r2SCAN gives the SrLaMgSbO6(110) surface in No. 4 (remark: may be polar) a surface energy γ of 1.51 J m-2. r2SCAN+rVV10 gives Sc3Nb2Bi3 in No. 193 a shear modulus G of 42 GPa and a tensile modulus of 109 GPa. r2SCAN predicts that the BaPdSi(210) surface in No. 198 has a surface energy γ of 0.91 J m-2. HSE06 gives BeAu2O3(OH)F in No. 11 a theoretical minimum vertical gap between the valence and conduction bands of 3.05 eV and a theoretical SOC-corrected band gap of 3.12 eV.